1. Si(100)-(2×1), with one H on each dimer atom, reaction Si-H* + HfCpCl3 → Si-Cl* + HfH(C5H5)Cl2 (HfCpCl3 = trichloro(cyclopentadienyl)hafnium), 1.18 nm² cell, gas at 10 Pa: transition-state theory on optB88-vdW//r2SCAN+rVV10 (remark: r2SCAN+rVV10 missed its lab check on sticking probabilities) log10 of the net rate per site in s⁻¹ at 150 °C, ignoring competing reactions -9.0, log10 of the net rate per site in s⁻¹ at 250 °C, ignoring competing reactions -7.7, log10 of the net rate per site in s⁻¹ at 350 °C, ignoring competing reactions -6.7, log10 of the net rate per site in s⁻¹ at 450 °C, ignoring competing reactions -6.0
2. zinc-blende AlP [F-43m], interstitial Si: hybrid DFT (HSE06) (remark: a lower state may be missing; a charge may not be stable; this method missed its lab check on levels) emission FWHM at 300 K for hole capture in charge state +1 0.46 eV
3. near-interface N dangling bond back-bonded to two Ga and one Al for Si3N4 on polar Al0.25Ga0.75N faces, 1.0 Å inside Al0.25Ga0.75N from interface 2, Si3N4/Al0.25Ga0.75N on the (000-1) N face: hybrid DFT (HSE06) (remark: one site in one model; a metastable level; the defect moves or rebonds away from this site; a nearby site is lower; a lower state of another sort isn't counted; this method failed its lab check on Si and SiC; includes rebonding) defect transition level above the valence band of Al0.25Ga0.75N for charge 0 → -1, without lattice relaxation after the transition 2.18 eV, defect transition level above the valence band of Al0.25Ga0.75N for charge -1 → 0, without lattice relaxation after the transition 0.80 eV, ΔQ between the relaxed geometries of charge states 0 and -1 5.0 amu^½ Å
4. tin-doped HfO2, monoclinic P21/c polymorph, 25% cation-site doping, fully relaxed Hf24Sn8O64 supercell, one special quasi-random structure: DFT-PBEsol (remark: not checked against measurements) smallest pseudocubic lattice constant 5.115 angstrom, intermediate pseudo-cubic cell parameter 5.131 angstrom, largest of the three pseudocubic cell lengths 5.334 angstrom
5. TaCp adsorbed on Al-terminated Al3Ta(110): rev-vdW-DF2 q_Bader(ads) -0.42 e, adsorption-induced work function change at a coverage of one adsorbate per 1.4 nm² -0.14 eV, top harmonic vibrational frequency of the adsorbed species 3158 cm^-1
6. amorphous In-Zn oxide (In:Zn = 1:3), Zn atom (bonded to 3 O; to 4 O without the defect; 2.89 Å from the defect) at an O vacancy holding one H (charge -1; as H on metal; the missing O was bonded to 1 In and 3 Zn; nearest metals Zn at 1.5 Å, Zn at 1.7 Å, Zn at 1.8 Å, Zn at 2.6 Å and Zn at 2.9 Å): DFT (r2SCAN) (remark: not checked against measurements; a learned potential made the glass; metals trap two of the electrons, and in HSE06 such forms are almost never as stable as charge +1; without the cell's charged background, about 0.2 eV higher per unit of positive charge; with the core hole its sign may differ) initial-state contribution to the Zn 1s binding energy shift from the average over Zn atoms in the defect-free film 0.60 eV, defect-induced initial-state shift in the Zn 1s binding energy of the same atom 0.35 eV
7. amorphous Al2O3 with 7.2 OH per nm², diethyl disulfide adsorbed, 1.11 nm² cell: transition-state theory on r2SCAN+rVV10 (remark: not checked against measurements; one patch of a glass that a learned potential made; the slab has a lower form) Arrhenius E_des for intact molecular desorption at 250 °C 0.98 eV, log10 of the prefactor of molecular desorption in s⁻¹ at 250 °C 17.3, log10 of the rate constant for non-dissociative desorption in s⁻¹ at 150 °C 5.6, log10 of the rate constant for non-dissociative desorption in s⁻¹ at 250 °C 7.8, log10 of the rate constant for non-dissociative desorption in s⁻¹ at 350 °C 9.3, log10 of the rate constant for non-dissociative desorption in s⁻¹ at 450 °C 10.4
8. bare Mo(110), reaction MoO2(acac)2 → MoO(acac)2* + O* (MoO2(acac)2 = bis(acetylacetonato)dioxomolybdenum) at a full inhibitor layer of aniline (bound by aniline → C6H6N* + ½ H2; 2.6 per nm²), 1.54 nm² cell: optB88-vdW//r2SCAN+rVV10 (remark: not checked against measurements) reaction energy from the separated reactants to the adsorbed products -1.72 eV
9. α-cristobalite SiO2(101) with 4.9 single silanols per nm², band of the bend of OH bonded to Si (the highest in wavenumber of 3 such; one mode per cell) at the reacting site after the step O-H* + SiMe2(NMe2)2 → O-SiMe(NMe2)2* + CH4, 1.6 nm² cell: r2SCAN+rVV10 (remark: the product may have lower forms) contribution of the assigned motion to the band 76 %
10. bare Ru(0001), band of the C-C stretch of CH3 bonded to C (mixed with the rock of CH3 bonded to C; skeletal bend at S bonded to C and three Ru; one mode per cell) at the reacting site after the step EtSH → SEt* + H* (EtSH dissociates at a bond to H), 1.0 nm² cell: DFT-PBEsol (remark: not checked against measurements; the product may have lower forms) IR band intensity per simulation cell (electric field along the surface normal) 0.5 km/mol
11. low-density amorphous InGaZnO4 (5.24 g/cm³), H atom (neighbours Zn at 1.83 Å (which has 4 O), In at 1.90 Å (5 O); nearest O at 2.44 and 2.60 Å) at interstitial H (charge -1; as H on metal; nearest metals Zn at 1.8 Å, In at 1.9 Å, Zn at 2.7 Å, Ga at 2.7 Å and In at 2.8 Å): LAK on r2SCAN geometries (remark: such values missed their lab check, which had only other elements; a learned potential made the glass; usually not the lowest form at this charge; includes a lasting rearrangement of the glass; the sign means little, as η is near 1) quadrupolar coupling C_Q(²H) -0.029 MHz, quadrupolar asymmetry 0.97
12. 8-formula-unit anatase TiO2 cell containing 1 In_Ti and 1 Cl_O, lowest-energy arrangement identified, unstressed, Cm, a ≤ b in the ideal anatase setting: DFT-PBEsol (remark: the same calculation in PBEsol on the r2SCAN+rVV10 structure missed its lab check; functionals give different forms of the anatase cell; its symmetry isn't settled) aa component of the electronic dielectric tensor 5.85, optical dielectric constant along the b axis 5.08, cc component of the high-frequency dielectric tensor ε∞ 5.38
13. entrance-channel complex of the gas-phase NbF5 + Al(C2H5)3 → Nb(C2H5)F4 + Al(C2H5)2F exchange reaction, 2S+1 = 1: PW6B95-D3(BJ)//ωB97X-D3(BJ) (remark: not checked against measurements) enthalpy change from the free reactants at 298 K -43.5 kJ/mol
14. wurtzite-phase Al0.67Sc0.33N(0001) capacitor with SrO-terminated SrIrO3(001) top and bottom electrodes shorted together, 8 cation planes thick, ordered alloy with zigzag chains of the rarer cation, cubic perovskite SrIrO3 strained to fit the film, single domain, polarity named as it started, at the interface that the polarization points away from: r2SCAN+rVV10 (remark: not checked against measurements; the electrode is strained by up to 5.1%; the film didn't stay uniform, so its phase and any polarization are only the starting ones; an electrode reconstructed; an interface reacted; the film reconstructed here) areal density of N-N bonds 1.2 per nm², shortest length of N-N bonds 1.11 Å, mean length of N-N bonds 1.11 Å
15. gas-phase reaction Sc(OiPr)3 → Sc(OH)(OiPr)2 + propene: ωB97M(2)//PBE0-D3(BJ) (remark: not checked against measurements) enthalpy change of the reaction at 298 K 67.8 kJ/mol
16. amorphous In-Ga-Zn-O (In:Ga:Zn = 5:1:3), O atom (bonded to 3 In and 1 Zn; 3.78 Å from the defect) at an O vacancy holding one H (charge +1; as H on metal; the missing O was bonded to 3 In and 1 Zn; nearest metals Zn at 1.6 Å, In at 2.1 Å, In at 2.6 Å, Zn at 3.0 Å and In at 3.0 Å): LAK on r2SCAN geometries (remark: such values missed their lab check; a learned potential made the glass) ¹⁷O quadrupolar coupling constant C_Q -1.16 MHz
17. HfO2 in the tetragonal P42/nmc phase with 12.5% tin substitution on the cation sublattice, fully relaxed Hf28Sn4O64 supercell, one special quasi-random structure: DFT-PBEsol (remark: not checked against measurements; the tetragonal cell is distorted, and is tetragonal only on average) one third of the trace of the optical dielectric tensor 5.11
18. bare (100) face of TiN, reaction Mo(C6H6)2 → C12H11Mo* + H* (by C-H scission, with the H going to the surface's N), surface cell area 1.16 nm²: r2SCAN+rVV10 (remark: not checked against measurements; a structure isn't fully relaxed) reaction energy from the separated reactants to the adsorbed products -0.07 eV
19. short-circuited Ru(0001)/Pca2_1-Hf0.5Zr0.5O2(111)/Ru(0001) heterostructure, 6 cation planes thick, ordered alloy, hcp Ru strained to fit the film, abrupt single-domain model, polarization counted from cubic fluorite, with Y in place of all the outermost cations and 1/2 O removed for each outermost cation at its top interface, polarized toward the top interface: HSE06 band edges on the r2SCAN+rVV10 line-up (remark: this method missed its lab check) electron barrier height for polarization directed away from the interface 2.19 eV, φBn at the interface where P points from the film into the electrode 2.48 eV, p-type Schottky barrier with polarisation pointing away from the interface 3.49 eV, depth of the valence-band maximum below the electrode Fermi level (P toward the interface) 3.21 eV
20. gas-phase dissociation SiH3(NsBu2) → SiH2(NsBu2) + H: ωB97M-V//ωB97X-D3(BJ) (remark: not checked against measurements) D_0 3.80 eV
21. Ga–As bond oxidation in Ga(OH)2(H2O)-AsH2 (GaAs cluster model) by aqueous H2O2, 1 M etchant, 4 extra explicit solvent waters, competing path to the lowest found, oxidation in multiple steps: ωB97M-V/SMD//B3LYP-D4 (remark: this method missed its lab check; probably too high, as this functional overestimates saddles with a long O-O bond; the metal has fewer neighbors than in many solids, so may react far more easily than its film; the metal may hold too few waters; ωB97M-V's barriers on metals are below measured ones) Gibbs free energy of activation ΔG‡ at 25 °C for the greatest climb from the reactants or any previously reached minimum 111.9 kJ/mol
22. gas-phase dissociative ionization e⁻ + LaCp2 → LaCp⁺ + Cp + 2 e⁻: r2SCAN-D4//ωB97X-D3(BJ) (remark: not checked against measurements) Eth (thermochemical, 0 K) 8.94 eV
23. gas-phase ion-pair dissociation e⁻ + ZnClBr → ZnBr⁺ + Cl⁻ + e⁻: CCSD(T)//ωB97X-D3(BJ) (remark: not checked against measurements) Eth (thermochemical, 0 K) 9.55 eV
24. gas-phase dissociation Mo(PMe3)⁻ → Mo⁻ + PMe3: ωB97M-V//ωB97X-D3(BJ) (remark: not checked against measurements) 0 K dissociation energy -0.04 eV